methyl-terminated amorphous SiO2 with residual OH (2.8 Si-CH3 and 1.4 OH per nm²), a model of SiOCH, reaction O-H* + Ta(NMe2)5 → O-Ta(NMe2)4* + HNMe2 (Ta(NMe2)5 = pentakis(dimethylamido)tantalum), simulation cell cross-section 1.45 nm²; r2SCAN+rVV10 (remark: one patch of a glass that a learned potential made; the slab may have a lower form); H-N distance at the transition state (a bond that the reaction forms) 1.33 Å; Ta-O distance at the transition state (a bond that the reaction forms) 3.36 Å; O-H distance at the transition state (a bond that the reaction breaks) 1.16 Å; Ta-N distance at the transition state (a bond that the reaction breaks) 2.22 Å; lower bound on the transition state's imaginary frequency 465 cm-1; zero-point correction to the transition-state energy (relative to the separated reactants) -0.05 eV